Computed values

RbKNaP (space group P6₃mc, No. 186) by PBEsol -> cell volume per atom 31.5 Å³/atom
Nb₆AgPd₃ (space group Amm2, No. 38) by HSEsol+SOC -> cell volume per atom 16.5 Å³/atom